Calculated properties

| formula | space group | system | method | volume per atom [A^3/atom] |
|---|---|---|---|---|
| Sr2ZrSnO6 | I4/m | - | GGA-PBEsol | 13.5 |
| ordered Sn<sub>0.5</sub>Ge<sub>0.25</sub>Si<sub>0.25</sub>O<sub>2</sub> | Pm | -3% biaxial strain in the (001) plane | GGA-PBEsol | 10.1 |
| Cs<sub>2</sub>PbZnBr<sub>6</sub> | Pmm2 | at 2 GPa | BLYP+D3 | 36.1 |
| ordered In<sub>0.25</sub>Ga<sub>0.75</sub>P | R3m | +1.5% biaxial strain in the (0001) plane | GGA-PBEsol | 21.9 |